Computed values

| formula | symmetry | method | La 5d orbital occupancy per atom | centroid of the occupied La 5d PDOS (E_F = 0) [eV] | La 4f orbital occupancy per atom | centroid of the occupied La 4f PDOS (E_F = 0) [eV] | Zn 3d orbital occupancy per atom | centroid of the occupied Zn 3d PDOS (E_F = 0) [eV] |
|---|---|---|---|---|---|---|---|---|
| La3ZnGa2 intermetallic | P-3m1, trigonal | r2SCAN meta-GGA | 2.3 | -1.74 | 0.2 | -0.93 | 9.9 | -7.23 |